DFT results

Calculations on Sc4Se3Te3 (space group R-3m, no. 166) (under biaxial strain of -1.5% in the (0001) plane) with HSE06+D3 yield an out-of-plane strain ε⊥ for the (0001) orientation of 0.774 %.
With r²SCAN, we obtain for HfZrTi2Nb4Ge4 (space group Amm2, no. 38) (pressurized to 16 GPa) an average DOS within approximately ±0.4 eV of the Fermi level of 0.465 states/eV per atom.
With r2SCAN+SOC, we obtain for CuPo (space group F-43m) a calculated electronic band gap of 0.00 eV.
With MS0, we obtain for ZrCoNiZn (space group F222, no. 22) ((110) plane strained biaxially by +3%, remaining dimensions unchanged) a calculated electronic band gap of 0.00 eV.
With SCAN0, we obtain for Pb2SnSiP4 (space group I-4, no. 82) a calculated minimum direct band gap of 1.456 eV.
With DFT-LDA, we obtain for C8H6Se2 (space group P2_1/c, no. 14) (pressurized to 2 GPa) an average volume per atom of 10.1 Å³/atom.
Calculations on Hg5SSeTe3 (space group R3m, no. 160) ((0001) plane strained biaxially by +1.6%, remaining dimensions unchanged) with GGA-PBEsol yield an E(ε) − E(0) of 4.936 meV per atom and a half-trace of the in-plane stress tensor (compression negative) of 1.534 GPa.
Calculations on calcium hafnium sulfide (space group R-3, no. 148) with HSE12 yield a calculated electronic band gap of 3.55 eV.
With PBEsol+U, we obtain for AgNiF4 (space group P2_1/c, no. 14) (↑↓↑↓ spin order) a maximum local spin moment of 1.838 Bohr magnetons and an energy measured from the state obtained with initially parallel spins of -32.94 meV per Ni atom.
With HSE, we obtain for HfTi2PdNi3P4 (space group Pm, no. 6) ((001) plane strained biaxially by +2%, remaining dimensions unchanged) a calculated electronic band gap of 0.00 eV.
Calculations on VPd6In (space group P4/mmm, no. 123) with TM (remark: doubtful: it includes the strain energy of another functional's geometry) yield an E_form of -0.38 eV/atom.
Calculations on NaLi3Nb4O12 (space group Im-3m, no. 229) with AK13 yield a calculated minimum direct band gap of 2.205 eV.